Within LAK on r2SCAN geometries, an O atom (bonded to 2 Ga and 1 Zn; 3.61 Å from the defect) at an O vacancy holding one H (charge -1; as H on metal; the missing O was bonded to 2 In and 1 Zn; nearest metals In at 2.1 Å, In at 2.1 Å, Zn at 2.2 Å, Zn at 2.7 Å and Zn at 3.6 Å) in amorphous InGaZnO4 of low density (4.75 g/cm³) (remark: such values missed their lab check; a learned potential made the glass; metals trap two of the electrons, and in HSE06 such forms are almost never as stable as charge +1) is found to have a ¹⁷O QCC (C_Q) of -4.55 MHz.